DFT results

Q: What does harmonic transition-state theory on optB88-vdW//rev-vdW-DF2 give for CH₄* dissociation to CH₃* + H* at the (111) surface of rhodium (remark: the same calculation in rev-vdW-DF2 missed its lab check on barriers)?
A: The log10(kf/s⁻¹) at 200 °C is 4.8, the log10(kf/s⁻¹) at 300 °C is 5.9, the log10(kf/s⁻¹) at 400 °C is 6.7, the 300 °C reverse rate constant per site at unit coverages, log10(k/s⁻¹) is 8.9 and the log10 of the reactive sticking coefficient at 300 °C is -5.0.

Q: What does ωB97M-V//r2SCAN+rVV10 give for the ligand transfer F* + TiCl4 → Cl* + TiFCl3, which hands Cl to a top Al atom (originally bonded to 2 O and 2 F) on non-crystalline Al₂O₃ with 7.2 F atoms per square nanometre (lateral cell area of 1.11 nm²) (remark: r2SCAN+rVV10 missed its lab check on barriers; a higher saddle may lie on the way; a lower path may exist; much of the barrier may be the way back from a partly reacted state; one patch of a glass that a learned potential made; the surface is metastable, as it has a lower form)?
A: The activation energy from the adsorbed state is 0.82 eV, the transition state energy with respect to the separated reactants is -0.20 eV, the reverse reaction barrier with the products still adsorbed is 0.77 eV and the overall activation energy with desorption included, taken as the largest climb from any state to a later one is 0.98 eV.

Task: estimate the CCSD(T)//ωB97X-D3(BJ) result for the reaction RuOF₄(g) + SiH₃N(CH₃)₂(g) → RuO(N(CH₃)₂)F₃(g) + SiH₃F(g) (remark: not checked against measurements).
Answer: heat of reaction ΔH at 298 K -208.5 kJ/mol

Task: estimate the PBE0-D3(BJ) on r2SCAN+rVV10 geometries result for the reaction Si-O + HCl → Si-Cl + H-O of one molecule with one Si-O bond in carbon-doped oxide (SiCOH) with one CH3 for every three Si (amorphous Si₃₀C₁₀O₅₅H₃₀ model) (scission of a representative 1.63 Å bond, with 3 O and 1 C around the attacked silicon and 2 Si subtending 144° at the leaving oxygen) (remark: barely checked against measurements; the glass is a bond-switching model; probably about 0.2 eV too low, to judge by coupled cluster on molecules; the highest of 2 saddles).
Answer: energy of the transition state with respect to the separated reactants (free molecule and glass) 1.68 eV and E_act with respect to the molecule's most favorable state next to the bond 1.37 eV